Computed values

TaAu, (101)-oriented slab, thickness ≈ 12 Å, indexed as {111} in the underlying cubic cell, V substituted for the outermost Ta / DFT-r2SCAN (remark: doubtful) / E_vac − EF 4.38 eV
4Hb-TaS2 / r2SCAN+D3(BJ) / cell length a 3.342 Å / c-axis lattice parameter 23.76 Å; vs expt.: a = 3.332, c = 23.62 Å (4Hb)
InAlS2 in I4/mcm, neutral native Al interstitial, supercell of 32 atoms / DFT-r2SCAN / average DOS within approximately ±0.4 eV of the Fermi level 0.103 states/eV per atom
CoNiCuAl3 in P4mm, (110) face, film 6.1 angstroms in thickness / DFT-PBEsol / E_vac − EF 4.80 eV
Zr6AuBi2 in P31m, neutral Au-on-Zr antisite (11-fold site), 27-atom cell, from the pure elements / r2SCAN+SOC (remark: doubtful: it includes the strain energy of another functional's geometry) / formation energy E_f 1.43 eV
Zr2VS4Te2, P-for-Te substitution (next to 2 V and 1 Zr) in a sheet, substitution level 1/6 / DFT-PBEsol / average DOS within approximately ±0.4 eV of the Fermi level 0.424 states/eV per atom / spin polarization around the Fermi energy 41.99 % / total magnetization of the cell 2.639 Bohr magnetons / largest on-site spin moment 0.837 Bohr magnetons
Y2FeIn8 in Cmmm, Hg substituting for In (site 2 of 3), 1 in 24 / MGGAC / average DOS within approximately ±0.4 eV of the Fermi level 0.403 states/eV per atom / spin polarization around the Fermi energy -13.77 % / largest on-site spin moment 2.254 Bohr magnetons
Cs7KCd4Pb4 in Cm, small pair separation / r2SCAN+rVV10 / pair interaction energy E_int (negative values indicate attraction) 0.062 eV
MgSc4Al5 in P4/mmm / DFT-r2SCAN / average DOS within approximately ±0.2 eV of the Fermi level 0.518 states/eV per atom
Y5Zn2Bi in I4/mcm, neutral Y vacancy defect (12-fold site), supercell of 32 atoms / r2SCAN+D3(BJ)-ATM+SOC / average DOS within approximately ±0.4 eV of the Fermi level 0.793 states/eV per atom
Ta2Nb6AsP7 in Pm, neutral native Nb interstitial, 32-atom supercell, referenced to the pure elements / DFT-PBEsol / formation energy E_f 5.68 eV
LaCuRhGe2 in I-4m2 / DFT-PBEsol / c33 159.4 GPa / c44 48.90 GPa / νH 0.346 / longitudinal sound velocity vl (polycrystalline) 4.548 km s⁻¹ / S-wave velocity of the polycrystalline material 2.207 km s⁻¹ / θD from elastic constants 281.5 K
L12 TiAl3, (111) face, film 4.6 angstroms in thickness / DFT-PBEsol / E_vac − EF 4.43 eV
Ta3Mo in P-1, neutral Ta-on-Mo antisite defect, supercell of 32 atoms / DFT-PBEsol / average DOS within approximately ±0.4 eV of the Fermi level 1.071 states/eV per atom
Ag2CuAsO4 in P1, S substituting for O (site 3 of 4), 1 in 16 / DFT-r2SCAN / calculated HOMO-LUMO gap 0.198 eV
Zr4Co7Ge3Si3 in R3m, neutral Si-on-Co antisite (6-fold site), 34-atom cell, from the pure elements / DFT-PBEsol / formation energy E_f 2.85 eV
Zr2Sn2FeCo in P4212 / DFT-r2SCAN / average DOS within approximately ±0.4 eV of the Fermi level 0.590 states/eV per atom / spin polarization around the Fermi energy -18.70 % / largest on-site spin moment 2.019 Bohr magnetons
Pt6Cu5 in P1, Co-for-Cu substitution (site 4 of 5), substitution level 1/15 / DFT-r2SCAN / cell length a 4.677 Å / unit-cell parameter b 5.994 Å / c-axis lattice parameter 6.014 Å / average distance from the dopant site to its 12 nearest neighbors 2.677 Å / relative change in mean atomic volume 0.118 %
BaAu2BiSb in P4/nmm, (100) face, film 7.4 angstroms in thickness / DFT-PBEsol / E_vac − EF 3.96 eV
V4Fe5Al in P4/mmm, (110) face, film 4.0 angstroms in thickness / DFT-r2SCAN (remark: doubtful) / average DOS within approximately ±0.2 eV of the Fermi level 0.650 states/eV per atom / spin polarization around the Fermi energy -15.70 % / largest on-site spin moment 2.648 Bohr magnetons
Pt5Ni in P-62m, (10-10) face, film 16.3 angstroms in thickness / DFT-r2SCAN / net magnetic moment μ 0.46 μB/atom
Sn2S3Te in P1 / vdW-DF2 / average DOS within approximately ±0.4 eV of the Fermi level 0.186 states/eV per atom
Ca2Ir2Al in Immm / DFT-HSE06 / average DOS within approximately ±0.4 eV of the Fermi level 0.299 states/eV per atom
MoZn3 in Pm-3m / DFT-HSE06 / average DOS within approximately ±0.4 eV of the Fermi level 0.173 states/eV per atom
YbMn2Ge2 in I4/mmm, neutral Ge vacancy defect, 25-atom supercell, referenced to the pure elements / DFT-PBEsol / formation energy E_f 3.13 eV
CaLa2P in R-3m / PET-OMat-S (machine-learned potential) / c44 8.24 GPa / νH 0.277 / longitudinal sound velocity vl (polycrystalline) 3.151 km s⁻¹ / S-wave velocity of the polycrystalline material 1.750 km s⁻¹ / θD from elastic constants 174.4 K
V8Ru in I4/mmm, Nb substituting for V (next to 2 Ru and 6 V), 1 in 24 / r2SCAN-L / average DOS within approximately ±0.4 eV of the Fermi level 1.224 states/eV per atom
Ba2Pd3As3 in Immm, Sr-for-Ba substitution (next to 8 As and 6 Pd), substitution level 1/8 / DFT-PBEsol / average DOS within approximately ±0.4 eV of the Fermi level 0.378 states/eV per atom
Y3Sc2InN6 in C2/m, (100) face, film 5.0 angstroms in thickness / HSE12 / E_vac − E_VBM 3.16 eV
V3Co in Pm-3n, Cr-for-vanadium substitution, substitution level 1/24 / DFT-HSE06 / average DOS within approximately ±0.4 eV of the Fermi level 0.590 states/eV per atom
Y3AuZn2 in P-3m1, Cd substituting for Au, 1 in 6 / DFT-r2SCAN / substitution energy E_sub 1.14 eV
Rb2NbO3F, (100) film, about 10 Å thick, with Na for the outermost Rb / HSEsol / E_vac − E_VBM 5.78 eV